Compound  Symmetry  System  Theory  Remark  Result
wurtzite GaN  P63mc  Be on Ga's site next to a vacancy of Ga, net spin 2 μB at charge 0 and 3 μB at charge -1  DD-r2SCAN  the same atoms are lower as another defect; may be a broken-symmetry spin state; the spin is unsure; the carrier changes its orbital on the way; such barriers missed their lab check, and real ones can be far lower  Marcus barrier for hole capture in charge state -1 0.29 eV
monoclinic HfO2  P21/c  Sn on Hf's site next to Ta on Hf's site, net spin 0 μB at charge +1 and 1 μB at charge 0, in a metastable form at charge 0  HISS  one charge is never the lowest (negative U); such barriers missed their lab check, and real ones can be far lower  Marcus electron-capture barrier, q = +1 0.05 eV
4H-SiC  P63mc  vanadium (V, which isn't a vacancy) on Si's site next to a vacancy of C, on the hexagonal site of C and the hexagonal site of Si, net spin 2 μB at charge +1 and 1 μB at charge 0  r²SCAN  the spin is unsure; such barriers missed their lab check, and real ones can be far lower  Marcus electron-capture barrier, q = +1 0.64 eV; classical activation energy for hole capture at charge 0, from the CC diagram 0.21 eV; Marcus barrier for hole capture in charge state 0 0.19 eV